Task: estimate the DFT-PBE result for Tl2O (dithallium oxide) in Fm-3m.
Answer: ΔHf -0.24 eV per atom
When Tl2O (R-3m) is measured, the formation enthalpy is -42.7 kcal/mol (298 K).

Task: estimate the r2SCAN+rVV10 result for SrCr2O4 in P21/m.
Answer: ΔHf -2.73 eV per atom

Q: What does DFT-r2SCAN give for KPbVO4 in Pnma?
A: The ΔHf is -2.23 eV per atom.

Task: estimate the DFT-r2SCAN result for Y2ScB4N in R-3m.
Answer: ΔHf -1.01 eV per atom